Calculated properties

MoRh4 (I4/mmm) by vdW-DF-cx (remark: doubtful: it includes the strain energy of another functional's geometry) => E_f -0.1 eV/atom